Calculations on GaAl₂As₃ in Cc with r2SCANh, of the electrons alone, at long wavelengths yield a refractive index anisotropy (Δn) of 0.003 and an index of refraction of 2.953.
With r2SCAN+U, we obtain for NiTiTeO₆ in P3̄1c (remark: without scattering by spins) a lattice thermal conductivity along the a axis at room temperature from the Boltzmann transport equation with r2SCAN+U of 8.13 W/mK, a r2SCAN+U phonon thermal conductivity in the b direction at room temperature from the Boltzmann transport equation of 8.13 W/mK, a lattice thermal conductivity along the c axis at room temperature (BTE, r2SCAN+U) of 6.69 W/mK, a largest eigenvalue of κ_lat (r2SCAN+U, phonon BTE, T = 300 K) of 8.13 W/mK and a κl,avg (300 K, isotopically pure, BTE, r²SCAN+U) of 7.76 W/mK.
Calculations on Tl₂Cu₂ZrTe₄ in C2/m with hybrid DFT (HSE06) (remark: without spin-orbit coupling) yield a computed energy band gap of 0.18 eV.
Calculations on a Bi₂SeS₂(100) slab in Pnma with r2SCAN+rVV10 yield a surface energy per unit area of 0.29 J/m2.
Calculations on SrCuScTe₃ in Pnma with a fit to the RPA's screening (on r2SCAN's bands) yield a screening wavenumber of 1.21 Å⁻¹.
With Boltzmann equation in PET-OMat, on a structure that the potential relaxed and DFT didn't, we obtain for GdNbO₄ in I4₁/a (temperature: 300, grain: 20) a direction-averaged κL for 20 nm grains at room temperature from the phonon BTE with an MLIP of 2.30 W/mK.
Calculations on Ruddlesden-Popper Sr₂TiO₄ with the Bethe-Salpeter equation for an X-ray absorption spectrum (on r2SCAN's bands) yield a Bethe–Salpeter O 1s photoabsorption cross section at the lowest-energy peak of 1.70 Mb.
Calculations on HfTeSe4 in P2/m with strained cells' stresses (r2SCAN+rVV10) yield a longitudinal (P-wave) modulus fed into AMSET of 60 GPa.